crystal; symmetry; method; V/N [Å³/atom]
NH4AgMoS4; I-4, #82; r2SCAN+rVV10; 16.4
RbTa3Te3; P21/m, #11; r2SCAN+rVV10; 29.0
LaHCl; P4/nmm, #129; r2SCAN; 19.4
LiBeGe; P-6m2, #187; PBEsol; 13.4
arsenopyrite-type RhP2; P21/c; r2SCAN; 15.1
Zr2Pt; I4/mcm, #140; r2SCAN; 20.3
vanadium dioxyfluoride; P21, #4; r2SCAN; 12.7
Cs3Ca2Br7; I4/mmm, #139; r2SCAN+rVV10; 38.5
K2NaSi3B2O10Cl; P1, #1; r2SCAN; 13.6
Ti2CoAl3; P4/mmm; r2SCAN; 14.5
CaGe2Br6; P-31m, #162; r2SCAN+rVV10; 30.1
CuCrF4; Cmmm, #65; r2SCAN+U; 12.0